Computed values

1. monoclinic PdSnTe4 [P2/m, monoclinic]: r²SCAN+rVV10 shortest Pd–Te distance 2.74 Å, shortest Sn–Te distance 2.95 Å
2. monoclinic FMoO4Tm [C2/m, monoclinic], Va_F, growth conditions most conducive to defect formation: r²SCAN with HSE06 band edges (remark: further charges may be stable) energy of formation for net charge +1 with the electron chemical potential at the VBM -3.47 eV, energy of formation for net charge 0 with the electron chemical potential at the VBM 0.09 eV